the Rh5Nb(100) surface (No. 65) (5.7 Å thick layer) was studied in r2SCAN meta-GGA, where its density of states within about 0.2 eV of the Fermi level equals 1.433 states/eV per atom.

A Sn_i^{×} center in Sn2PdZr6 (No. 157) (supercell of 27 atoms) was studied in r2SCAN meta-GGA, where its largest shift of a host atom equals 2.751 Å.

Within DFT (PBEsol), the Mn2PbO6(11-20) surface (No. 162) (4.9 Å thick layer) (remark: not the ground state) is found to have a surface energy of 0.7 J/m².

Within DFT-LDA, a Ge_Sb center (next to 6 Se) in Sb2Se2Te (No. 160) (substituted fraction x = 1/14) (remark: doubtful: it includes the strain energy of another functional's geometry) is found to have a substitution energy of 0.4 eV.

Sc4Ti4SiGe3 (I4mm) was studied in PET-OMAD-S (machine-learned potential), where its bulk modulus equals 91 GPa.

Within optB88-vdW, a neutral Ba interstitial in BaCu3S3 (R-3) (28-atom cell) is found to have a density of states within about 0.4 eV of the Fermi level of 0.429 states/eV per atom.

Within r2SCAN+SOC, the TlHg2WF6(001) surface (No. 71) (9.7 Å thick layer) is found to have a work function of 4.1 eV.

Within GAM, Cl substituting for B in AlB2-type VB2 (P6/mmm) (1 in 16) (remark: doubtful: it relaxed to a cell whose proportions differ from the given one's by over 8%) is found to have a density of states within about 0.4 eV of the Fermi level of 0.429 states/eV per atom.

Within SevenNet-0 (machine-learned potential), a C_i^{×} center in In8IrO8 (No. 139) (34-atom supercell, referenced to the pure elements) is found to have a formation energy of 3.0 eV.

Within TPSSh, BiSr4SbBr2 (No. 11) is found to have a calculated band gap of 1.4 eV.

Within DFT (PBEsol), CrScNa2Se4 (No. 10) is found to have a largest spin moment on one atom of 2.926 μB.

the IrRuBaAs2(100) surface (No. 119) (8.2 Å thick layer) was studied in TASK, where its work function equals 3.5 eV.

Within HSE06 hybrid DFT, In5FeY (No. 47) is found to have a density of states within about 0.4 eV of the Fermi level of 0.287 states/eV per atom and a largest spin moment on one atom of 2.826 μB.

WV2B6 (No. 191) was studied in r2SCAN meta-GGA, where its density of states within about 0.4 eV of the Fermi level equals 0.414 states/eV per atom.

the Hf2ScN3(10-10) surface (No. 164) (13.7 Å thick layer) was studied in r2SCAN meta-GGA, where its surface energy equals 3.1 J/m².

Within SevenNet-0 (machine-learned potential), Pd2Sn4Sb (R-3m) is found to have a formation energy of -0.3 eV per atom.

Within DFT (PBEsol), a V_O^{×} center (site 2 of 8) in Zn7MgO8 (No. 160) (48-atom supercell, referenced to the pure elements) is found to have a formation energy of 3.8 eV.

Within PBEsol+DMFT, a V_Si^{×} center (4-fold site) in AlNi4Y2Si3 (No. 115) (supercell of 30 atoms) is found to have a largest lasting moment of a d shell in the paramagnet of 0.075 μB and a largest instantaneous moment of a d shell of 0.982 μB.

Within SevenNet-l3i5 (machine-learned potential), Au substituting for Pt in 1T-PtSe2 (P-3m1) (1 in 9) (remark: doubtful: it includes the strain energy of another functional's geometry) is found to have a substitution energy of 1.3 eV.

Within HSE06 hybrid DFT, TiTa4NbC6 (Pmm2) is found to have a density of states within about 0.4 eV of the Fermi level of 0.263 states/eV per atom.

Within rVV10, SnZnSe2 (P63mc) is found to have a mean electron effective mass of 0.19 electron masses.

cotunnite-type manganous fluoride was studied in HSEsol (remark: not the ground state), where its largest spin moment on one atom equals 4.469 μB. Measurements on MnF2 (rutile, P42/mnm) find an ordered moment of 5 μB (for Mn).

Ca3Sr7 (No. 12) was studied in HSE06 hybrid DFT, where its bulk modulus equals 13 GPa.

A Te_Ti center in TiS2 (titanium disulphide) (No. 141) (substituted fraction x = 1/8) was studied in r2SCAN meta-GGA, where its lattice constant a equals 7.051 Å, its lattice constant c equals 9.927 Å, its mean distance from the doped site to its 6 nearest neighbours equals 2.589 Å and its change in volume per atom equals 4.461 %.